{"compound": "BaIn2", "space_group": "Imma", "system": "(001)-plane biaxial strain: +0.75%", "method": "HSE06 hybrid DFT", "density of states N(E) averaged over approximately E_F ± 0.2 eV [states/eV per atom]": 0.154, "elastic strain energy [meV/atom]": 0.759, "mean in-plane stress (negative in compression) [GPa]": 0.472}
{"compound": "GaAlP2", "space_group": "P-4m2", "system": "at 6 GPa", "method": "r2SCAN meta-GGA", "lowest optical-branch frequency at the BZ center (negative for an imaginary mode) [1/cm]": 116.2, "directionally averaged lattice thermal conductivity κ_L at room temperature [W/(m K)]": 64.12, "lattice thermal conductivity κ_⊥ (normal to c) at room temperature [W/(m K)]": 68.24, "κ_ph ∥ c at room temperature [W/(m K)]": 55.88, "isotopically pure lattice thermal conductivity κ_pure at room temperature, averaged over x, y and z [W/(m K)]": 65.83}
{"compound": "Ag2CdSiSe3Te", "space_group": "Cm", "system": "+1.5% biaxial strain in the (100) plane", "method": "r2SCAN meta-GGA", "elastic strain energy [meV/atom]": 2.637, "mean in-plane stress (negative in compression) [GPa]": 1.061}
{"compound": "Co2P2Y", "space_group": "I4/mmm", "method": "r2SCAN meta-GGA", "volume per atom [Å³ per atom]": 13.8}
{"compound": "AlIr2TiY", "space_group": "I-4m2", "method": "DFT (PBEsol)", "volume per atom [Å³ per atom]": 18.1}
{"compound": "Cs2S2Se2Sn2Sr", "space_group": "C2/m", "method": "optB88-vdW", "shear sound speed (polycrystalline) [km/s]": 1.503, "Debye temperature Θ_D from the average sound velocity [K]": 153.1}
{"compound": "F6SbTl", "space_group": "R-3", "method": "r2SCAN meta-GGA", "remark": "doubtful: two programs disagree under PBEsol", "volume per atom [Å³ per atom]": 16.1}
{"compound": "As3In7N3Sb", "space_group": "Imm2", "method": "HSE06 hybrid DFT", "theoretical bandgap [eV]": 0.00}
{"compound": "MgCd2S2Se", "space_group": "Imm2", "method": "PBEsol+D3(BJ)", "E_f [eV per atom]": -0.84}
{"compound": "hcp Ag", "space_group": "P63/mmc", "system": "(11-20)-plane biaxial strain: +2%", "method": "DFT (PBEsol)", "remark": "without LO-TO splitting", "top zone-centre optical mode [1/cm]": 155}
{"compound": "CaMgO2", "space_group": "P4/nmm", "method": "DFT (PBEsol)", "theoretical minimum vertical band gap [eV]": 2.958}
{"compound": "CsS2Sc", "space_group": "R-3m", "method": "r2SCAN meta-GGA", "remark": "without LO-TO splitting", "top zone-centre optical mode [1/cm]": 324}
{"compound": "ScHf2NbO8", "space_group": "I-4", "method": "HSE06 hybrid DFT", "theoretical minimum vertical band gap [eV]": 5.119}
{"compound": "AsCa2NSr", "space_group": "P4/mmm", "method": "HSE06 hybrid DFT", "E_f [eV per atom]": -1.07}
{"compound": "Na2HfBr6", "space_group": "C2/m", "method": "r2SCAN meta-GGA", "average nearest-neighbor distance at the 5-coordinate Na site [angstrom]": 2.998}
{"compound": "PbSSeSn", "space_group": "P2/m", "system": "uniaxial strain ∥ [100]: -1.5%", "method": "DFT-LDA", "volume per atom [Å³ per atom]": 25.7}
{"compound": "ordered Zn2Al0.5Ga1.5O5", "space_group": "Fmm2", "method": "DFT-LDA", "remark": "doubtful: it includes the strain energy of another functional's geometry", "E_f [eV per atom]": -1.90}
{"compound": "ordered Y2In1.5Ga0.5Se", "space_group": "Pm", "method": "HSE06 hybrid DFT", "volume per atom [Å³ per atom]": 24.9}
{"compound": "LaTiN2", "space_group": "P4/mmm", "method": "HSE06 hybrid DFT", "density of states N(E) averaged over approximately E_F ± 0.2 eV [states/eV per atom]": 0.199, "average Fermi velocity [10⁵ m/s]": 5.075}
{"compound": "CoFeGe2Sc", "space_group": "I-4m2", "method": "DFT-LDA", "bulk modulus [GPa]": 161}
{"compound": "Gd3OSc", "space_group": "Pm-3m", "system": "under an applied pressure of 3 GPa", "method": "AM05+U", "remark": "not the ground state", "volume per atom [Å³ per atom]": 22.1}
{"compound": "CuPSr", "space_group": "P-6m2", "method": "MS-PBEl", "theoretical bandgap [eV]": 0.00}
{"compound": "Ga2MnNi3", "space_group": "P-3m1", "system": "(0001)-plane biaxial strain: -0.75%", "method": "r2SCAN meta-GGA", "density of states N(E) averaged over approximately E_F ± 0.2 eV [states/eV per atom]": 0.585, "spin polarization near the Fermi level [%]": -28.80, "maximum atom-resolved spin moment [μB]": 3.785, "elastic strain energy [meV/atom]": 1.521, "mean in-plane stress (negative in compression) [GPa]": -2.771}
{"compound": "PbSe2Te3Zn4", "space_group": "C2/m", "method": "PET-MAD-S 1.6 (machine-learned potential)", "volume per atom [Å³ per atom]": 23.7}